Calculated properties

Task: estimate the r²SCAN on HSE06 geometries result for a substitutional arsenic impurity at the silicon site next to a substitutional phosphorus impurity at the silicon site in α-quartz silicon dioxide (charge -1, spin 1/2, about C1 symmetry, nucleus: O with 1 Si at 1.59 Å and 1 As at 1.82 Å, 1.82 Å from the atom with the most spin) (remark: this charge is never the stable one; in a test radical the isotropic part was over 25% off the all-electron value).
Answer: isotropic ¹⁷O hyperfine coupling a -16.6 MHz and axial ¹⁷O hyperfine coupling b (A∥ = a + 2b) -6.97 MHz